Computed values

Task: estimate the r²SCAN result for the (210) surface of TiFe (Pm-3m) (no spin).
Answer: work function φ 3.84 eV

Q: What does r²SCAN give for orthorhombic Th₂CaSb₃ (Immm)?
A: The V/N is 32.6 Å³ per atom.

Q: What does HSE give for orthorhombic Li₂KP (Pmmn)?
A: The E_f is -0.62 eV per atom.

Task: estimate the r²SCAN result for monoclinic Th₅PrH₃Se₁₀ (P2₁/m) (remark: 4f moments left out).
Answer: magnetic moment 0.00 Bohr magnetons per atom

Q: What does r2SCAN+rVV10 give for orthorhombic ZnMg₂CuLi₂Rb₃TeS₅ (Imm2)?
A: The B_0 is 32 GPa.

Task: estimate the r2SCAN with the RPA's correction result for a neutral N vacancy in Ca3N2 (R-3c).
Answer: V_N formation energy (RPA-corrected) 2.31 eV

Task: estimate the r²SCAN result for rhombohedral Ti₈Al₂N₇ (R3̄m).
Answer: V/N 10.8 Å³ per atom

Q: What does r²SCAN give for La3CSb (P4/mbm)?
A: The E_f is -0.72 eV per atom.